First-principles data

At the r²SCAN level, Ba2AgAuP2 (P-6m2) shows a formation enthalpy of -0.96 eV atom⁻¹. At the HSE level, CsLiHgF6 (P312) shows a formation enthalpy of -1.69 eV atom⁻¹. According to RPA@PBEsol, SrPd2As2 (I4/mmm) (remark: doubtful: it includes the strain energy of another functional's geometry) has a formation enthalpy of -0.81 eV atom⁻¹. At the r²SCAN level, ordered BeCd0.25Zn0.75S2 (P3m1) shows a formation enthalpy of -1.01 eV atom⁻¹. According to r²SCAN, ordered Mg0.25Cd0.25Zn0.5S (I-42m) has a formation enthalpy of -1.11 eV atom⁻¹. According to GGA-PBEsol, KRhS2 (R-3m) has a formation enthalpy of -0.54 eV atom⁻¹. At the HSE level, Sn2GaSbS5 (R3m) (remark: doubtful: it includes the strain energy of another functional's geometry) shows a formation enthalpy of -0.31 eV atom⁻¹. According to GGA-PBEsol, LaYPd4Al2 (P-6m2) has a formation enthalpy of -0.90 eV atom⁻¹. At the r²SCAN level, Cu4Ni2Sn3Sb3 (R32) shows a formation enthalpy of -0.07 eV atom⁻¹. According to r²SCAN, indium antimony telluride (In3SbTe2) (Immm) has a formation enthalpy of -0.31 eV atom⁻¹. According to r²SCAN, Cd3Al2Se6 (R3) has a formation enthalpy of -0.86 eV atom⁻¹. At the GGA-PBEsol level, NaLaSSe (R3m) shows a formation enthalpy of -1.79 eV atom⁻¹. According to MACE-MPA-0+D3(BJ) (machine-learned potential), RbLiMgS2 (I-4m2) has a formation enthalpy of -1.47 eV atom⁻¹. According to PET-OMAD-S (machine-learned potential), WRh2Al (P4/mmm) has a formation enthalpy of -0.60 eV atom⁻¹. At the LAK level, Sr2AgAs (R-3m) shows a formation enthalpy of -0.80 eV atom⁻¹. At the r²SCAN level, ordered In0.4Ga0.2Al0.4P0.6Sb0.4 (Cm) shows a formation enthalpy of -0.39 eV atom⁻¹. At the LAK level, TaTiN (P-3m1) shows a formation enthalpy of -1.16 eV atom⁻¹. At the PET-MAD-S 1.6 (machine-learned potential) level, ordered ScZrSi1.5Ge0.5As2 (Fmm2) shows a formation enthalpy of -0.75 eV atom⁻¹. At the DFT-LDA level, NiSnSb (Pmn21) (remark: doubtful: it includes the strain energy of another functional's geometry) shows a formation enthalpy of -0.22 eV atom⁻¹. At the optB86b-vdW level, InGa2Al2As5 (R3m) (remark: doubtful: it includes the strain energy of another functional's geometry) shows a formation enthalpy of -0.34 eV atom⁻¹. At the DFT-LDA level, ordered PbSe0.5Te0.5 (Pmmn) shows a formation enthalpy of -0.49 eV atom⁻¹. At the PET-OMat-S (machine-learned potential) level, BaPdAgGa (R3m) shows a formation enthalpy of -0.48 eV atom⁻¹. According to HSE, Ta4NbW (Amm2) has a formation enthalpy of -0.03 eV atom⁻¹. At the N12 level, Zn2In3 (P-3m1) shows a formation enthalpy of 0.14 eV atom⁻¹.